Calculated properties

chalcopyrite BeSiAs$_2$, temperature: 300
functional: Boltzmann equation in the hybrid HSE06
mean lattice thermal conductivity at 300 K by the Boltzmann equation in HSE06: 138.20 W/(m K)
lattice thermal conductivity in its worst direction at 300 K by the Boltzmann equation in HSE06: 137.21 W/(m K)
ratio of the best direction's lattice thermal conductivity to the worst's at 300 K by the Boltzmann equation in HSE06: 1.02
mean width of the phonons, as a share of their frequency, at 300 K by the Boltzmann equation in HSE06: 0.19 %
share of the lattice thermal conductivity that is tunnelling between modes at 300 K by the Boltzmann equation in HSE06: 0.35 %

rhombohedral GdYCu$_2$O$_4$ (gadolinium yttrium copper oxide) in R$\bar{3}$m, no. 166, temperature: 300
functional: Boltzmann equation in the hybrid HSE06
remark: without scattering by spins
mean lattice thermal conductivity at 300 K by the Boltzmann equation in HSE06: 22.08 W/(m K)
lattice thermal conductivity in HSE06 at 300 K in the worst direction: 17.1 W/(m K)
ratio of the best direction's lattice thermal conductivity to the worst's at 300 K by the Boltzmann equation in HSE06: 1.87

tetragonal CaCoN (calcium cobalt nitride) in P4$_2$/mmc, no. 131, temperature: 300
functional: Boltzmann equation in the hybrid HSE06
remark: without scattering by spins, k-mesh untested
mean lattice thermal conductivity at 300 K by the Boltzmann equation in HSE06: 19.79 W/(m K)
lattice thermal conductivity in its worst direction at 300 K by the Boltzmann equation in HSE06: 7.54 W/(m K)
ratio of the best direction's lattice thermal conductivity to the worst's at 300 K by the Boltzmann equation in HSE06: 3.44

monoclinic Mg$_2$CdV$_2$O$_8$ (magnesium cadmium vanadium oxide) in P2$_1$/c, no. 14, temperature: 300
functional: Boltzmann equation in the hybrid HSE06
mean lattice thermal conductivity at 300 K by the Boltzmann equation in HSE06: 1.80 W/(m K)
lattice thermal conductivity in its worst direction at 300 K by the Boltzmann equation in HSE06: 1.55 W/(m K)
ratio of the best direction's lattice thermal conductivity to the worst's at 300 K by the Boltzmann equation in HSE06: 1.47
mean width of the phonons, as a share of their frequency, at 300 K by the Boltzmann equation in HSE06: 4.85 %
share of the lattice thermal conductivity that is tunnelling between modes at 300 K by the Boltzmann equation in HSE06: 27.68 %

monoclinic Si$_3$As$_4$ in C2/m, no. 12, temperature: 300
functional: Boltzmann equation in the hybrid HSE06
mean lattice thermal conductivity at 300 K by the Boltzmann equation in HSE06: 13.80 W/(m K)
lattice thermal conductivity in HSE06 at 300 K in the worst direction: 2.15 W/(m K)
ratio of the lattice thermal conductivity in HSE06 at 300 K in the best direction to that in the worst: 14.2
mean width of the phonons, as a share of their frequency, in HSE06 at 300 K: 0.4 %
share of the lattice thermal conductivity that is tunnelling between modes at 300 K by the Boltzmann equation in HSE06: 0.75 %

monoclinic Ca$_2$Tm$_3$As$_3$TeS in Cm, no. 8, temperature: 300
functional: Boltzmann equation in the hybrid HSE06
mean lattice thermal conductivity at 300 K by the Boltzmann equation in HSE06: 4.13 W/(m K)
lattice thermal conductivity in its worst direction at 300 K by the Boltzmann equation in HSE06: 2.85 W/(m K)
ratio of the best direction's lattice thermal conductivity to the worst's at 300 K by the Boltzmann equation in HSE06: 2.06
mean width of the phonons, as a share of their frequency, at 300 K by the Boltzmann equation in HSE06: 1.41 %
share of the lattice thermal conductivity that is tunnelling between modes at 300 K by the Boltzmann equation in HSE06: 3.36 %

monoclinic Mg$_2$Ge$_3$O$_8$ in C2/m, no. 12, temperature: 300
functional: Boltzmann equation in the hybrid HSE06
mean lattice thermal conductivity at 300 K by the Boltzmann equation in HSE06: 18.77 W/(m K)
lattice thermal conductivity in its worst direction at 300 K by the Boltzmann equation in HSE06: 14.12 W/(m K)
ratio of the best direction's lattice thermal conductivity to the worst's at 300 K by the Boltzmann equation in HSE06: 1.70
mean width of the phonons, as a share of their frequency, at 300 K by the Boltzmann equation in HSE06: 1.40 %
share of the lattice thermal conductivity that is tunnelling between modes at 300 K by the Boltzmann equation in HSE06: 3.00 %

orthorhombic calcium metaborate (CaB$_2$O$_4$) in Pbcn, no. 60, temperature: 300
functional: Boltzmann equation in the hybrid HSE06
mean lattice thermal conductivity at 300 K by the Boltzmann equation in HSE06: 4.03 W/(m K)
lattice thermal conductivity in HSE06 at 300 K in the worst direction: 1.98 W/(m K)
ratio of the lattice thermal conductivity in HSE06 at 300 K in the best direction to that in the worst: 4
mean width of the phonons, as a share of their frequency, in HSE06 at 300 K: 3.8 %
share of the lattice thermal conductivity that is tunnelling between modes at 300 K by the Boltzmann equation in HSE06: 11.90 %

monoclinic BeGe$_4$O$_9$ in Pm, no. 6, temperature: 300
functional: Boltzmann equation in the hybrid HSE06
mean lattice thermal conductivity at 300 K by the Boltzmann equation in HSE06: 27.18 W/(m K)
lattice thermal conductivity in HSE06 at 300 K in the worst direction: 15.2 W/(m K)
ratio of the best direction's lattice thermal conductivity to the worst's at 300 K by the Boltzmann equation in HSE06: 2.82
mean width of the phonons, as a share of their frequency, at 300 K by the Boltzmann equation in HSE06: 0.90 %
share of the lattice thermal conductivity that is tunnelling between modes at 300 K by the Boltzmann equation in HSE06: 2.77 %

tetragonal Rb$_2$CdGeTe$_4$ in I$\bar{4}$2m, no. 121, temperature: 300
functional: Boltzmann equation in the hybrid HSE06
mean lattice thermal conductivity at 300 K by the Boltzmann equation in HSE06: 0.65 W/(m K)
lattice thermal conductivity in its worst direction at 300 K by the Boltzmann equation in HSE06: 0.40 W/(m K)
ratio of the best direction's lattice thermal conductivity to the worst's at 300 K by the Boltzmann equation in HSE06: 2.88
mean width of the phonons, as a share of their frequency, at 300 K by the Boltzmann equation in HSE06: 3.73 %
share of the lattice thermal conductivity that is tunnelling between modes at 300 K by the Boltzmann equation in HSE06: 12.78 %

cubic IrPS in P2$_1$3, no. 198, temperature: 300
functional: Boltzmann equation in the hybrid HSE06
mean lattice thermal conductivity at 300 K by the Boltzmann equation in HSE06: 69.74 W/(m K)
lattice thermal conductivity in its worst direction at 300 K by the Boltzmann equation in HSE06: 69.74 W/(m K)
ratio of the best direction's lattice thermal conductivity to the worst's at 300 K by the Boltzmann equation in HSE06: 1.00
mean width of the phonons, as a share of their frequency, at 300 K by the Boltzmann equation in HSE06: 0.13 %
share of the lattice thermal conductivity that is tunnelling between modes at 300 K by the Boltzmann equation in HSE06: 0.08 %

CaScHf4Pt4Cu2Sn5Sb in P3m1, temperature: 300
functional: Boltzmann equation in the hybrid HSE06
remark: k-mesh untested
mean lattice thermal conductivity at 300 K by the Boltzmann equation in HSE06: 6.45 W/(m K)
lattice thermal conductivity in HSE06 at 300 K in the worst direction: 2.79 W/(m K)
ratio of the lattice thermal conductivity in HSE06 at 300 K in the best direction to that in the worst: 3

hexagonal HgW$_6$O$_{18}$ (mercury tungsten oxide) in P6, no. 168, temperature: 300
functional: Boltzmann equation in the hybrid HSE06
mean lattice thermal conductivity at 300 K by the Boltzmann equation in HSE06: 5.02 W/(m K)
lattice thermal conductivity in HSE06 at 300 K in the worst direction: 3.12 W/(m K)
ratio of the lattice thermal conductivity in HSE06 at 300 K in the best direction to that in the worst: 2.8
mean width of the phonons, as a share of their frequency, in HSE06 at 300 K: 2.1 %
share of the lattice thermal conductivity that is tunnelling between modes at 300 K by the Boltzmann equation in HSE06: 9.62 %

monoclinic scandium aluminate (ScAlO$_3$) in C2/m, no. 12, temperature: 300, grain: 20
functional: Boltzmann equation in the hybrid HSE06
mean lattice thermal conductivity at 300 K by the Boltzmann equation in HSE06: 25.91 W/(m K)
lattice thermal conductivity in its worst direction at 300 K by the Boltzmann equation in HSE06: 16.99 W/(m K)
ratio of the best direction's lattice thermal conductivity to the worst's at 300 K by the Boltzmann equation in HSE06: 2.18
mean width of the phonons, as a share of their frequency, at 300 K by the Boltzmann equation in HSE06: 0.91 %
share of the lattice thermal conductivity that is tunnelling between modes at 300 K by the Boltzmann equation in HSE06: 1.32 %
mean lattice thermal conductivity in HSE06 at 300 K in grains of 20 nm: 8.5 W/(m K)

cubic Mg$_3$VO$_4$ (magnesium vanadium oxide) in Pm$\bar{3}$m, no. 221, temperature: 300
functional: Boltzmann equation in the hybrid HSE06
remark: without scattering by spins
mean lattice thermal conductivity at 300 K by the Boltzmann equation in HSE06: 43.90 W/(m K)
lattice thermal conductivity in its worst direction at 300 K by the Boltzmann equation in HSE06: 43.90 W/(m K)
ratio of the best direction's lattice thermal conductivity to the worst's at 300 K by the Boltzmann equation in HSE06: 1.00

monoclinic Ti$_2$Ta$_2$O$_9$ (titanium tantalum oxide) in C2/m, no. 12, temperature: 300
functional: Boltzmann equation in the hybrid HSE06
mean lattice thermal conductivity at 300 K by the Boltzmann equation in HSE06: 4.37 W/(m K)
lattice thermal conductivity in HSE06 at 300 K in the worst direction: 1.70 W/(m K)
ratio of the lattice thermal conductivity in HSE06 at 300 K in the best direction to that in the worst: 4.1
mean width of the phonons, as a share of their frequency, in HSE06 at 300 K: 6.3 %
share of the lattice thermal conductivity that is tunnelling between modes at 300 K by the Boltzmann equation in HSE06: 18.87 %